First-principles data

When unstrained GaSe (phase not stated) is measured, the electron mass is 0.5 m_e (in the basal plane, indirect-gap conduction band minimum). We ran optB88-vdW on gamma-GaSe (space group R3m) (+1% equibiaxial strain in (0001)) (remark: doubtful: the gap is so narrow that the bands may be inverted) and found that its conduction-band effective mass is 0.07 m0. When Al5As4P (space group R3m) is calculated with r2SCAN meta-GGA, the conduction-band effective mass is 0.32 m0. We ran PBEsol+D3(BJ) on GaInSe2 (space group P-6m2) (+1.6% equibiaxial strain in (0001)) (remark: doubtful: the gap is so narrow that the bands may be inverted) and found that its conduction-band effective mass is 0.06 m0. When alpha-Ge3N4 (uniaxial strain ∥ [1-100]: -1.5%) is calculated with DFT (PBEsol), the conduction-band effective mass is 0.26 m0. When B3NP2 (space group Imm2) (+3% (100) biaxial strain, out-of-plane dimension fixed) is calculated with GLLB-SC, the conduction-band effective mass is 0.37 m0. When HfS2Se2Sn (space group P3m1) (constrained to the TiSnS2Se2 lattice) is calculated with PBE+D3(BJ) (remark: doubtful: the gap is so narrow that the bands may be inverted), the conduction-band effective mass is 0.35 m0. When Li5O5Sb (space group C2/m) (uniaxial strain ∥ [001]: +1.5%) is calculated with DFT (PBEsol), the conduction-band effective mass is 0.53 m0. When O8Si3Sn (space group C2/m) is calculated with revTPSS, the conduction-band effective mass is 0.35 m0. When GeO4Si (space group Cc) (-0.8% equibiaxial strain in (001)) is calculated with DFT (PBEsol), the conduction-band effective mass is 0.56 m0. We ran DFT (PBEsol) on Zr3TiO8 (space group Pmm2) (remark: doubtful) and found that its conduction-band effective mass is 2.58 m0. We ran PBE+D3(BJ) on Sb4Se3Te3 (space group Pmn21) (+1% biaxial strain in the (010) plane, other dimensions held) (remark: doubtful) and found that its conduction-band effective mass is 0.18 m0. We ran DFT (PBE) on HgPbS2 (space group P3m1) and found that its conduction-band effective mass is 0.18 m0. We ran PBE+D3(BJ) on Ge3Si3N8 (space group Pm) (+2.4% biaxial strain in the (100) plane) and found that its conduction-band effective mass is 0.37 m0. When LaYAl2O6 (space group P-3m1) (on the lattice of LaYSc2O6) is calculated with DFT (PBE), the conduction-band effective mass is 0.37 m0. We ran DFT-LDA on CaO2Sr (space group Pnma) and found that its conduction-band effective mass is 0.83 m0. We ran DFT (PBE) on GeHf3O8 (space group P2/m) (3 GPa) and found that its conduction-band effective mass is 0.54 m0.